Calculations on Sc6ZrSe8 (scandium zirconium selenide) in I4/mmm, #139 with AM05 yield a density of states N(E) averaged over approximately EF ± 0.4 eV of 0.580 states/eV per atom.

Calculations on the point defect Bi_Sb in TiV5Sb2 (titanium vanadium antimonide) in P-4m2, #115 (1 out of 8) with GGA-PBEsol yield a density of states N(E) averaged over approximately EF ± 0.4 eV of 1.105 states/eV per atom.

Calculations on the point defect Ag_Ir in intermetallic Ca2RuIrSn4 in Amm2, #38 (1 out of 4) with HSE yield a density of states N(E) averaged over approximately EF ± 0.4 eV of 0.353 states/eV per atom.

Calculations on Ag substituting for Ge in L12 Ni3Ge in Pm-3m (1 in 8) with r²SCAN yield a density of states N(E) averaged over approximately EF ± 0.4 eV of 0.689 states/eV per atom, a spin polarization around the Fermi energy of -31.97 %, a cell spin magnetic moment of 4.141 μ_B and a highest spin moment of any atom of 0.200 μ_B.

With HSE12s, we obtain for the point defect Pd_Nb in NbS (niobium sulfide) in P-3m1, #164 (1 out of 18) a density of states N(E) averaged over approximately EF ± 0.4 eV of 0.435 states/eV per atom.

Calculations on the neutral point defect Zr_Nb in ZrTiNbN3 (zirconium titanium niobium nitride) in C2/c, #15 (36 atoms per supercell) with HSE12 yield a density of states N(E) averaged over approximately EF ± 0.4 eV of 0.291 states/eV per atom.

With r2SCAN+D3(BJ)-ATM, we obtain for Ga substituting for Si (next to 3 Mo, 5 Si and 2 W) in W3MoGe2Si6 in C2/m (1 in 18) a density of states N(E) averaged over approximately EF ± 0.4 eV of 0.172 states/eV per atom.

Calculations on Sb substituting for Nb (site 2 of 2) in Nb3MnSe6 in P6322 (1 in 12) with GGA-PBEsol yield a density of states N(E) averaged over approximately EF ± 0.4 eV of 0.423 states/eV per atom, a cell spin magnetic moment of 16.48 μ_B and a highest spin moment of any atom of 3.862 μ_B.

Calculations on the neutral point defect Vac_Se in Nb2SSeTe2 in P3m1, #156 (24 atoms per supercell) with r2SCAN+rVV10 (remark: doubtful: the cells may differ in a second way, such as a distortion that only some of them made, so their differences needn't come from the stated change) yield a density of states N(E) averaged over approximately EF ± 0.4 eV of 0.502 states/eV per atom.

With r2SCAN+SOC, we obtain for the neutral point defect H_i in BaPt2As2 (barium platinum arsenide) in I4/mmm, #139 (25 atoms per supercell) a density of states N(E) averaged over approximately EF ± 0.4 eV of 0.404 states/eV per atom.

With GGA-PBEsol, we obtain for Ca substituting for Ba (site 2 of 2) in Ba3ScNb2O9 in P-3m1 (1 in 6) a density of states N(E) averaged over approximately EF ± 0.4 eV of 0.211 states/eV per atom.

With DFT-LDA, we obtain for the neutral point defect O_i in Co5Se8 (cobalt selenide) in I-4m2, #119 (26 atoms per supercell) a density of states N(E) averaged over approximately EF ± 0.4 eV of 0.730 states/eV per atom.

Calculations on intermetallic ScHfZr2 in P4/mmm, #123 with mBEEF yield a density of states N(E) averaged over approximately EF ± 0.4 eV of 1.393 states/eV per atom.

Calculations on the point defect Bi_Sb (next to 2 Sb and 4 Sn) in SnSb3 (tin antimonide) in Pmm2, #25 (1 out of 24) with r²SCAN (remark: doubtful: the cells may differ in a second way, such as a distortion that only some of them made, so their differences needn't come from the stated change) yield a density of states N(E) averaged over approximately EF ± 0.4 eV of 0.441 states/eV per atom.

Calculations on a neutral Ti vacancy in TiPd6Bi in P4/mmm (32-atom cell) with HSE yield a density of states N(E) averaged over approximately EF ± 0.4 eV of 0.294 states/eV per atom.

Calculations on intermetallic Nb6MnAl in Pm-3, #200 with SOGGA yield a density of states N(E) averaged over approximately EF ± 0.4 eV of 0.759 states/eV per atom.

Calculations on the neutral point defect Hf_Fe (site 2 of 2) in intermetallic HfFe6Ga6 in Immm, #71 (26 atoms per supercell) with HSEsol yield a density of states N(E) averaged over approximately EF ± 0.4 eV of 0.311 states/eV per atom, a spin polarization around the Fermi energy of -12.56 %, a cell spin magnetic moment of 25.9 μ_B and a highest spin moment of any atom of 2.920 μ_B.

With GGA-PBEsol, we obtain for intermetallic MgPt2Ni in P4/mmm, #123 a density of states N(E) averaged over approximately EF ± 0.4 eV of 0.938 states/eV per atom, a spin polarization around the Fermi energy of -13.52 % and a highest spin moment of any atom of 0.507 μ_B.

With BEEF-vdW, we obtain for the point defect Cu_Pd (site 3 of 4) in keithconnite (Pd20Te7) (1 out of 20) a density of states N(E) averaged over approximately EF ± 0.4 eV of 0.441 states/eV per atom.

Calculations on the neutral point defect Vac_Mg (site 2 of 3) in intermetallic SrMg6In6 in C2/m, #12 (26 atoms per supercell) with r²SCAN yield a density of states N(E) averaged over approximately EF ± 0.4 eV of 0.401 states/eV per atom.

With rev-vdW-DF2, we obtain for the point defect Bi_As (site 1 of 2) in La5As4S in Fmmm, #69 (1 out of 12) a density of states N(E) averaged over approximately EF ± 0.4 eV of 0.235 states/eV per atom.

Calculations on the point defect Sb_Zr in 1T-ZrTe2 in P-3m1, #164 (1 out of 9) with r2SCAN+rVV10 yield a density of states N(E) averaged over approximately EF ± 0.4 eV of 0.262 states/eV per atom.

With GGA-PBEsol, we obtain for the point defect N_Se (next to 1 Ga and 3 Ni) in Ni5GaSe8 (nickel gallium selenide) in I-4m2, #119 (1 out of 16) a density of states N(E) averaged over approximately EF ± 0.4 eV of 0.597 states/eV per atom.

With HSE, we obtain for the neutral point defect H_i in ordered CdS0.25Se0.75 in C2/m, #12 (32 atoms per supercell) a density of states N(E) averaged over approximately EF ± 0.4 eV of 0.067 states/eV per atom.